Calculated properties

compound & system & theory & remark & result \\
\hline
amorphous Ga-Zn mixed oxide with a molar Ga-to-Zn ratio of 2:1 & Ga atom (bonded to 4 O; 3.93 Å from the defect) at an O vacancy with one H 4.1 Å away (charge -1; as H on metal; the missing O was bonded to 2 Ga and 1 Zn; the metals nearest to the vacant site are Zn at 1.3 Å, Ga at 1.4 Å, Ga at 2.5 Å, Ga at 3.3 Å and Ga at 3.7 Å) & HSE06 on r2SCAN geometries & such values missed their lab check; a learned potential made the glass; metals trap two of the electrons; includes a lasting rearrangement of the glass & ⁷¹Ga quadrupolar coupling constant C_Q -11.2 MHz \\
amorphous In-Ga mixed oxide with a molar In-to-Ga ratio of 2:1 & Ga atom (bonded to 4 O; 3.33 Å from the defect) at interstitial H (charge -1; as H on metal; nearest metals In at 1.9 Å, In at 1.9 Å, Ga at 2.3 Å, In at 3.2 Å and Ga at 3.3 Å) & LAK on r2SCAN geometries & such values missed their lab check; a learned potential made the glass; usually not the lowest form at this charge & ⁷¹Ga quadrupolar coupling constant C_Q 24.8 MHz \\
amorphous Ga-Zn mixed oxide with a molar Ga-to-Zn ratio of 5:1 & Ga atom (bonded to 4 O; 2.89 Å from the defect) at an O vacancy (charge 0; the missing O was bonded to 2 Ga and 1 Zn; nearest metals Ga at 1.6 Å, Ga at 1.6 Å, Zn at 2.3 Å, Ga at 2.9 Å and Ga at 3.2 Å) & HSE06 on r2SCAN geometries & such values missed their lab check; a learned potential made the glass & ⁷¹Ga quadrupolar coupling constant C_Q 17.6 MHz \\
a-InGaZnO (In:Ga:Zn = 1:2:1) & Ga atom (bonded to 4 O; 3.61 Å from the defect) at an O vacancy holding two H (charge +2; as one H on metal and a hydroxyl; the missing O was bonded to 1 In, 1 Ga and 1 Zn; nearest metals Zn at 1.9 Å, Ga at 2.1 Å, In at 2.9 Å, Ga at 3.3 Å and Ga at 3.3 Å) & DFT-r2SCAN & such values missed their lab check; a learned potential made the glass; the sign means little, as η is near 1 & ⁷¹Ga quadrupolar coupling constant C_Q 7.7 MHz; asymmetry ηQ of the quadrupole coupling tensor 0.96 \\